Simulation summary

crystal & symmetry & system & functional & result \\
\hline
L21 ScPd$_{2}$Al & - & (110) face, 6.7 Å thick film & r2SCAN+SOC & electronic density of states near the Fermi level (within about 0.2 eV) 0.633 states/eV per atom \\
ScAu$_{2}$Zn & Fm$\bar{3}$m & (110) face, 6.9 Å thick film & r²SCAN & surface energy σ 1.11 J/m^2 \\
W$_{2}$Mo$_{3}$ & - & (110) film, ≈9 Å thick, Mo → Co substitution at the outermost Mo sites & GGA-PBEsol & work function Φ 4.63 eV \\
Ni$_{3}$Cu$_{2}$Ga & Cmmm & (100) face, 3.7 Å thick film & LDA & electronic density of states near the Fermi level (within about 0.2 eV) 0.857 states/eV per atom \\
Pd$_{6}$Cu$_{2}$Ge & P$\bar{6}$2m & (10$\bar{1}$0) face, 18.8 Å thick film & r²SCAN & work function Φ 4.74 eV \\
CaFe$_{2}$Si$_{2}$ & Fmmm & - & PET-OMat-S (machine-learned potential) & shear modulus (VRH average) 60.53 GPa; VRH Young's modulus 150.2 GPa; ν (Hill average) 0.241; v$_{L}$ (polycrystal) 6.284 km s⁻¹; transverse acoustic velocity v$_{T}$ in polycrystalline form 3.673 km s⁻¹; θ$_{D}$ from the mean sound velocity 487.5 K \\
HfNb$_{2}$VC$_{4}$ & I4/mmm & neutral vacancy on the Hf sublattice ($\mathrm{v_{Hf}}$), 32-atom simulation cell & r2SCAN+D3(BJ)-ATM+SOC & electronic density of states near the Fermi level (within about 0.4 eV) 0.342 states/eV per atom \\
Cd$_{2}$Ge$_{2}$PBi$_{3}$ & C2 & - & GGA-PBEsol & mean Bi–neighbor distance (4 nearest neighbors) 2.820 Å \\
WMo3 & P2/m & neutral N interstitial, 32-atom cell & TASK & electronic density of states near the Fermi level (within about 0.4 eV) 0.567 states/eV per atom \\
Mg$_{4}$PdAl & - & (100) film, film thickness ~10 Å & GGA-PBEsol & calculated bandgap energy 0.00 eV \\
AlZrTaO6 & P42nm & - & GGA-PBEsol & θ$_{D}$ from the mean sound velocity 609.9 K \\
NaSr4Ta3O12 & Im-3m & - & MACE-MPA-0 (machine-learned potential) & E$_{f}$ -3.02 eV per atom \\
PdNiSn$_{4}$ & P4/mmm & - & MACE-MPA-0 (machine-learned potential) & E$_{f}$ -0.27 eV per atom \\
Ni$_{2}$AuCu$_{8}$ & - & (001) film, slab thickness of about 11 Å, indexed in the ordered cell, Cu atoms nearest the surface replaced with Li & HSE03 & calculated bandgap energy 0.00 eV \\
Hf$_{2}$GaC & P6$_{3}$/mmc & Zn substituting for Ga ($\mathrm{Zn_{Ga}}$), on 1 of 8 sublattice sites & r2SCAN+SOC & electronic density of states near the Fermi level (within about 0.4 eV) 0.329 states/eV per atom \\
ZrTiSe$_{4}$ & P2/m & Sn substituting for Se ($\mathrm{Sn_{Se}}$) (next to 1 Ti and 2 Zr), on 1 of 16 sublattice sites & HSE & electronic density of states near the Fermi level (within about 0.4 eV) 0.350 states/eV per atom \\